DFT results

Calculations on bowieite (dirhodium trisulfide) with DFT-r2SCAN yield a nearest neighbours (Rh–S) of 2.31 Å.